Calculated properties

the (101) surface of monoclinic (P21/c) HfO2, bare, lowest termination found by r2SCAN+rVV10 (remark: not checked against measurements) => surface energy 2.13 J/m²
(210) surface of antipolar orthorhombic (Pbca) Hf0.5Zr0.5O2, long axis a, bare, lowest termination found by r2SCAN+rVV10 (remark: not checked against measurements) => surface energy 1.97 J/m²
(100) surface of tetragonal (P42/nmc) ZrO2, indexed on the primitive cell, with water at a chemical potential of -1.5 eV from a free molecule's energy at 0 K, lowest termination found by r2SCAN+rVV10 (remark: this method missed its lab check) => surface energy 1.58 J/m²
(10-10) surface of wurtzite (P63mc) AlN, with water at a chemical potential of -1.5 eV from a free molecule's energy at 0 K, lowest termination found by r2SCAN+rVV10 (remark: this method missed its lab check) => surface energy 0.56 J/m²
(001) surface of α-PbO2-type (Pbcn) SnO2, bare, lowest termination found by r2SCAN+rVV10 (remark: not checked against measurements) => surface energy 1.94 J/m²
(110) surface of cubic (fluorite, Fm-3m) CeO2, with water at a chemical potential of -1.0 eV from a free molecule's energy at 0 K, lowest termination found by r2SCAN+rVV10 (remark: this method missed its lab check) => surface energy 1.30 J/m²
(101) surface of rutile (P42/mnm) TiO2, bare, lowest termination found by r2SCAN+rVV10 (remark: not checked against measurements) => surface energy 1.47 J/m²
the (001) surface of θ (C2/m) Al2O3, bare, lowest termination found by r2SCAN+rVV10 (remark: not checked against measurements) => surface energy 2.31 J/m²